DFT results

At the HSE level, V_Ga near the Al$_2$SiO$_5$/GaN(0001) interface (6.1 Å into the GaN from interface 1 (Ga-face (0001) GaN against Al$_2$SiO$_5$), site bonded to 4 N) (remark: one site in one model; this method missed its lab check) shows an isotropic N-14 hyperfine coupling of the atom with the most spin (charge state 0) of 12.1 MHz.
At the HSE level, an O vacancy with added N near the interface of Al2O3 on Al0.25Ga0.75N(0001) (0.8 Å into the amorphous Al2O3 from interface 1, the Ga face, (0001), of Al0.25Ga0.75N against Al2O3) (remark: one site in one model; this method missed its lab check) shows an isotropic N-14 hyperfine coupling of the atom with the most spin (charge state +2) of 28.8 MHz.